First-principles data

compound  symmetry  theory  result
SnCdCu₂Se₂S₂  Fmm2, no. 42  r2SCAN  average on-site harmonic force constant for copper 56 N/m; average on-site harmonic force constant for cadmium 87 N/m; average on-site harmonic force constant for tin 187 N/m; average on-site harmonic force constant for selenium 127 N/m; average on-site harmonic force constant for sulfur 130 N/m
orthorhombic YF3  Pnma  r2SCAN  average on-site harmonic force constant for yttrium 247 N/m; average on-site harmonic force constant for fluorine 113 N/m
LuCsS₂  P6₃/mmc, no. 194  r2SCAN+rVV10  average on-site harmonic force constant for cesium 43 N/m; average on-site harmonic force constant for lutetium 134 N/m; average on-site harmonic force constant for sulfur 102 N/m
PtMn₃  P4̄m2, no. 115  r2SCAN  average on-site harmonic force constant for manganese 118 N/m; average on-site harmonic force constant for platinum 142 N/m
TiNiF₆  R3̄, no. 148  r2SCAN+U  average on-site harmonic force constant for nickel 225 N/m; average on-site harmonic force constant for titanium 492 N/m; average on-site harmonic force constant for fluorine 141 N/m
C16 FeZr₂  -  r2SCAN  average on-site harmonic force constant for zirconium 94 N/m; average on-site harmonic force constant for iron 90 N/m
Cu₃Ni  Cmmm, no. 65  r2SCAN  average on-site harmonic force constant for nickel 139 N/m; average on-site harmonic force constant for copper 136 N/m
HgC₄N₂H₄Cl₂  C2/m, no. 12  r2SCAN+rVV10  average on-site harmonic force constant for mercury 87 N/m; average on-site harmonic force constant for carbon 817 N/m; average on-site harmonic force constant for nitrogen 630 N/m; average on-site harmonic force constant for hydrogen 231 N/m; average on-site harmonic force constant for chlorine 47 N/m
KPH2S2  C2/c  r2SCAN  average on-site harmonic force constant for potassium 31 N/m; average on-site harmonic force constant for phosphorus 526 N/m; average on-site harmonic force constant for hydrogen 138 N/m; average on-site harmonic force constant for sulfur 148 N/m
Sc₂Se₃  Fddd, no. 70  r2SCAN  average on-site harmonic force constant for scandium 115 N/m; average on-site harmonic force constant for selenium 106 N/m
TiV3O8  P1  r2SCAN+U  average on-site harmonic force constant for titanium 409 N/m; average on-site harmonic force constant for vanadium 413 N/m; average on-site harmonic force constant for oxygen 227 N/m
TiCu₄Se₄  I4̄2m, no. 121  r2SCAN  average on-site harmonic force constant for copper 68 N/m; average on-site harmonic force constant for titanium 240 N/m; average on-site harmonic force constant for selenium 146 N/m